Simulation summary

At the scalar-relativistic r2SCAN level, the krypton–palladium neutral-atom pair in isolation (lowest electronic state found) shows a HOMO energy at 2.2 Å of -4.55 eV and a HOMO energy at 2.4 Å of -4.27 eV.
According to RPBE//r2SCAN+rVV10, the reaction Hf* + TiF4(g) → [1 Ti in Hf's place]* + HfF4(g) at a top Hf atom (originally bonded to 6 O) on m-HfO$_{2}$($\bar{1}$11), clean surface (1.31 nm² cell) (remark: not checked against measurements) has a calculated reaction energy of the conversion reaction of 0.53 eV.
According to dielectric-dependent range-separated hybrid r2SCAN, an extra O atom on the surface of free-standing puckered monolayer GeS (remark: the same atoms are lower as another defect; one charge is never the lowest in HSE06 (negative U); an unsure charge correction; a charge is only barely stable; such values missed their lab check) has a (2+/+) CTL above the VBM of 0.28 eV, a (2+/+) CTL below the CBM of 3.18 eV and an ε(+2/+1) vs. vacuum of -5.86 eV.
At the harmonic transition-state theory on rev-vdW-DF2 level, the reaction AlH3(N(CH3)3)* → AlH3* + N(CH3)3* on Al-terminated θ-CuAl2(001) precovered with 2.2 acac per nm² (1.83 nm² cell, acac: acetylacetonate) (remark: this method missed its lab check on clean surfaces' barriers; the layer has a lower arrangement that the search missed; the surface itself rearranges; the layer rearranges into a higher form than its reference, and a lower one may exist; only an estimate, as no saddle converged; may be too fast, as any rise to the separated fragments isn't counted) shows a log₁₀ of the reaction probability per gas-surface collision at 300 °C, without blocking by the layer of -1.2.
At the harmonic transition-state theory on optB88-vdW//rev-vdW-DF2 level, AlHCl(a) → AlH(a) + Cl(a) on Al$_{3}$Sc(111)-Al/Sc (remark: the same calculation in rev-vdW-DF2 missed its lab check on barriers) shows a lg(k$_{fwd}$/s⁻¹) at 200 °C of 9.9, a lg(k$_{fwd}$/s⁻¹) at 300 °C of 10.4, a lg(k$_{fwd}$/s⁻¹) at 400 °C of 10.8 and a log10 of the reverse rate constant in s⁻¹ at 300 °C, per site at unit coverages of 10.8.
At the r2SCAN + transition-state theory with r2SCAN vibrations level, WAl$_{5}$ [P6$_{3}$22, no. 182] (0.2 at.% excess W) (remark: this method missed its lab check on diffusion in compounds; a lower path may exist) shows an activation energy for net-transport (non-tracer) diffusion of whole formula units along the c axis at 300 °C of 3.24 eV, a lg(D$_{∥c}$/(cm²/s)) for net, non-tracer transport of complete formula units, T = 100 °C of -46.5, a lg(D$_{∥c}$/(cm²/s)) for net, non-tracer transport of complete formula units, T = 300 °C of -31.2, a lg(D$_{∥c}$/(cm²/s)) for net, non-tracer transport of complete formula units, T = 400 °C of -27.0, a pre-exponential factor of the net-transport (non-tracer) diffusion coefficient of whole formula units along the c axis of 0.002 cm²/s and an activation volume of the effective mass-transport diffusion coefficient of complete formula units, non-tracer, ∥ c of 0.78 atomic volumes.
According to CCSD(T)//ωB97X-D3(BJ), the gas-phase dissociative ionization e⁻ + MeOCH2CH2OMe → CH3OCH2CH2OCH2⁺ (rearranged) + H + 2 e⁻ (parent molecule: 1,2-dimethoxyethane) has a thermochemical onset at 0 K of 10.24 eV.
According to HSE06 (relaxed in HSE06), two H trapped at one O vacancy in amorphous In–Ga–Zn–O with an In:Ga:Zn cation ratio of 2:3:1 (remark: a learned potential made the glass; not checked against measurements) has a standard deviation of the per-H reaction energy for H uptake by the vacancy from H$_{2}$ gas across sites, charge state 0 when empty, 0 when filled, E$_{F}$ at the conduction band minimum of 0.18 eV and a standard deviation of the per-H reaction energy for H uptake by the vacancy from H$_{2}$ gas across sites, charge state +2 when empty, 0 when filled, E$_{F}$ at the conduction band minimum of 0.43 eV.
At the rev-vdW-DF2 level, MoHBr$_{3}$* → MoBr$_{3}$* + H* on Mo(110) (remark: this method missed its lab check; the path may rise further; only an estimate, as no saddle converged; a reactant or product has no intact minimum; further bonds break past the saddle) shows an intrinsic activation energy of the surface step, from the adsorbed reactant of 0.21 eV.
At the ωB97X-D3(BJ) level, the prereaction complex for gas-phase formation of MoO(NHSi(OSiH$_{3}$)$_{3}$)F$_{3}$ and HF from MoOF$_{4}$ and Si(NH$_{2}$)(OSiH$_{3}$)$_{3}$ (singlet; second reactant: a molecular model of an amino group on oxide; surface modeled: silicon oxynitride) shows a r_H–F (bond formed during the reaction) of 2.58 Å and a H-F Mayer bond order (bond formed by the reaction) of 0.00.
According to ωB97M-V/SMD//B3LYP-D4, the fourth transition state in the aqueous cleavage of the Si-O bond of Si(OH)3-OSiH3 (a cluster model of SiO2) by water (helped by acetic acid) (3 further explicit waters, etchant at 1 mol/L, associative path; at this point: Si-O breaks) has a bond order (Wiberg) of the Si–O linkage to the departing fragment of 0.20, an intrinsic atomic orbital partial charge on the central silicon atom of 1.91 e and a leaving-oxygen IAO charge of -0.87 e.
At the PBEsol + dilute-defect thermodynamics with r2SCAN vibrations level, an Al interstitial in AlIr [Pm$\bar{3}$m, no. 221] (Al-Ir dumbbell on Ir's site, oriented about ⟨110⟩) (remark: not checked against measurements; pairs of vacancies form at almost no cost in this crystal) shows a log₁₀ of the thermal-equilibrium defect concentration per lattice site at 400 °C at exact stoichiometry of -58.8, a lg c$_{d}$ at thermal equilibrium, 400 °C, +0.2 at.% Al off stoichiometry, c$_{d}$ per lattice site of -58.1 and a lg c$_{d}$ at thermal equilibrium, 400 °C, +0.2 at.% Ir off stoichiometry, c$_{d}$ per lattice site of -59.5.
At the r2SCAN-D4//ωB97X-D3(BJ) level, the reactant complex (RC) of MoO$_{2}$Br$_{2}$(g) + cyclo[OSiH$_{2}$OSiH$_{2}$OSiH$_{2}$OSiH$_{2}$](g) → MoO$_{2}$(OSiH$_{2}$OSiH$_{2}$OSiH$_{2}$OSiH$_{2}$Br)Br(g) (singlet; second reactant: a molecular model of a siloxane ring of four Si; surface modeled: silica) (remark: not checked against measurements) shows a H$_{rel}$ (298 K, separated reactants as zero) of -25.7 kJ mol⁻¹.
According to r2SCAN, an O atom (bonded to 3 In; 3.63 Å from the defect) at interstitial H (charge +1; as a hydroxyl; nearest metals Zn at 2.3 Å, Zn at 2.3 Å, In at 2.6 Å, Ga at 2.8 Å and In at 3.0 Å) in amorphous mixed oxide of indium, gallium and zinc in the atomic proportions 2:1:1 (remark: such values missed their lab check; a learned potential made the glass) has a ¹⁷O quadrupole coupling constant (C_Q) of 4.78 MHz and a quadrupole asymmetry parameter η of 0.14.
At the PBEsol level, PtLaSi$_{2}$ [Cmcm, no. 63] (r2SCAN structure, axes c < a < b) shows an areal ballistic conductance for transport normal to the (001) plane of 0.498 ×10¹⁵ S/m², an areal ballistic conductance for transport normal to the (100) plane of 0.500 ×10¹⁵ S/m², an areal ballistic conductance for transport normal to the (010) plane of 0.301 ×10¹⁵ S/m², an areal ballistic conductance for transport normal to the (110) plane of 0.493 ×10¹⁵ S/m², an areal ballistic conductance for transport normal to the (101) plane of 0.494 ×10¹⁵ S/m² and an areal ballistic conductance for transport normal to the (011) plane of 0.493 ×10¹⁵ S/m².
At the r2SCAN+rVV10 level, XeF$_{2}$ on bare NiSi(010), Miller indices referred to the Pnma cell with b as the short axis (coverage 0.89 per nm², reacted: split into Xe (on Ni) and 2 × F (on Si), 2 Xe-F bonds opened) (remark: the thin slab distorts; the surface is metastable, as it has a lower form) shows a net atomic (Bader) charge on the original adsorbate atoms of -1.72 e and a change in work function on adsorption (ΔΦ) of -0.06 eV.